Simulation summary

DFT (PBEsol) run on V2CIn (space group P63/mmc) finished: mean atomic volume = 13 Å^3/atom
WC run on Heusler HfRu2Sn finished: DOS near EF (about ±0.2 eV) = 0.122 states/eV per atom
MS2 run on CGaNW (space group P3m1) finished: DOS near EF (about ±0.2 eV) = 0.230 states/eV per atom, average electron speed at the Fermi level = 4.597 10⁵ m/s
DFT (PBEsol) run on intermetallic Sc2Co (space group I4/mcm), on the lattice of Nb2Co (remark: without LO-TO splitting) finished: highest Γ-point phonon frequency = 292 cm⁻¹
DFT (r2SCAN) run on yttrium tungsten nitride (YWN3) (space group R3c), -1% uniaxial strain along [11-20] finished: frequency of the lowest Γ-point optical mode (negative values denote imaginary frequencies) = 112.4 cm⁻¹, direction-averaged optical dielectric constant = 10.83, n_avg (long-wavelength limit, mean over directions) = 3.291
r2SCAN+rVV10 run on Mn2FeCo (space group Pmm2), at 4 GPa finished: mean atomic volume = 10 Å^3/atom
DFT (r2SCAN) run on cesium silver gold selenide (CsAgAu2Se2) (space group C2/m) (remark: doubtful) finished: electron effective mass = 0.38 m₀
hybrid DFT (HSE06) run on Sc2HfN (space group Immm) (remark: without LO-TO splitting) finished: highest Γ-point phonon frequency = 510 cm⁻¹
DFT (r2SCAN) run on intermetallic CoAuNi (space group I4mm) finished: mean atomic volume = 13 Å^3/atom
DFT (r2SCAN) run on ZnGa2SiAs4 (space group I-42m) finished: calculated direct gap Eg,dir = 1.281 eV
DFT (PBEsol) run on Ge2SiTi3W3 (space group P-62m) finished: mean atomic volume = 15 Å^3/atom
DD-PBE0+SOC run on Lu2B2O4SeS (space group Cm) finished: calculated VBM–CBM gap = 4.4 eV
DFT (r2SCAN) run on Mg4CuZn (space group I422) finished: theoretical density = 3.380 g/cm3, mean nearest-neighbour (NN) spacing = 2.709 Å, average Zn-site bond length (10 nearest neighbors) = 2.733 Å
PET-MAD-S 1.6+D3(BJ) (machine-learned potential) run on rubidium potassium cadmium telluride (RbKCdTe2) (space group I-4m2) finished: formation energy = -0.9 eV atom⁻¹
PET-OMat-S (machine-learned potential) run on Ge2Si2TaW (space group Amm2) finished: formation energy = -0.2 eV atom⁻¹
rigid-ion Morse (force field) run on GeMg2O6Si (space group R3) finished: modulus of rigidity (Hill average) = 88.37 GPa, isotropic Young's modulus in the Voigt–Reuss–Hill (VRH) scheme = 230.2 GPa, maximum zone-centre phonon frequency ω_max of the modelled cell = 892.4 cm⁻¹, Hill-averaged Poisson ratio = 0.302, vL (polycrystal) = 8.563 km/s, aggregate shear-wave velocity VS = 4.559 km/s